First-principles data

cubic LiTaOsSi (space group F-43m); mBEEF; electron band mass: 0.31 mₑ